Calculated properties

Calculations on a randomly substituted solid solution of CuBS1.5Se0.5 in #122 with DFT-r2SCAN yield a mean nearest neighbour distances (B–S) of 1.95 Å and a mean nearest neighbour distances (B–Se) of 2.07 Å. With r2SCAN+U, we obtain for a randomly substituted solid solution of Sr3V0.25Ti1.75O7 in #139 a mean nearest neighbour distances (V–O) of 1.93 Å and a mean nearest neighbour distances (Ti–O) of 1.96 Å. Calculations on a random alloy of LuV0.375Ni0.625O3 in Pnma with r2SCAN+U yield a mean nearest neighbour distances (V–O) of 1.91 Å and a mean nearest neighbour distances (Ni–O) of 2.06 Å. With DFT-r2SCAN, we obtain for a randomly substituted solid solution of Ni0.254Ir0.746 in #225 a mean nearest neighbour distances (Ni–Ni) of 2.65 Å, a mean nearest neighbour distances (Ni–Ir) of 2.66 Å and a mean nearest neighbour distances (Ir–Ir) of 2.68 Å. Calculations on a random alloy of Ga0.733Au0.267Sb in F-43m with r2SCAN+rVV10 (remark: Its Au was calculated without spin, though such an ion may have a moment. In our three tests the state with spin was the lower, so these values may be a wrong state's) yield a mean nearest neighbour distances (Ga–Sb) of 2.64 Å and a mean nearest neighbour distances (Au–Sb) of 2.66 Å. With DFT-r2SCAN, we obtain for a randomly substituted solid solution of W0.233Mo0.767C in #187 a mean nearest neighbour distances (W–C) of 2.19 Å and a mean nearest neighbour distances (Mo–C) of 2.20 Å. With DFT-r2SCAN, we obtain for a random alloy of Al0.369Ga0.631P in F-43m a mean nearest neighbour distances (Al–P) of 2.37 Å and a mean nearest neighbour distances (Ga–P) of 2.36 Å. Calculations on a randomly substituted solid solution of CdS0.114Se0.886 in #186 with r2SCAN+rVV10 yield a mean nearest neighbour distances (Cd–S) of 2.55 Å and a mean nearest neighbour distances (Cd–Se) of 2.64 Å. Calculations on a randomly substituted solid solution of PdSSe in #61 with r2SCAN+rVV10 yield a mean nearest neighbour distances (Pd–S) of 2.34 Å, a mean nearest neighbour distances (Pd–Se) of 2.44 Å, a mean nearest neighbour distances (S–S) of 2.11 Å, a mean nearest neighbour distances (S–Se) of 2.25 Å and a mean nearest neighbour distances (Se–Se) of 2.37 Å. Calculations on a randomly substituted solid solution of Ge0.733Hg0.267Te in #160 with r2SCAN+rVV10 yield a mean nearest neighbour distances (Ge–Te) of 3.00 Å and a mean nearest neighbour distances (Hg–Te) of 3.08 Å. With r2SCAN+rVV10, we obtain for a randomly substituted solid solution of Bi0.5Tb1.5S3 in #62 a mean nearest neighbour distances (Bi–S) of 2.87 Å and a mean nearest neighbour distances (Tb–S) of 2.82 Å. Calculations on a randomly substituted solid solution of In1.792Sc0.208O3 in #206 with DFT-r2SCAN yield a mean nearest neighbour distances (In–O) of 2.19 Å and a mean nearest neighbour distances (Sc–O) of 2.14 Å.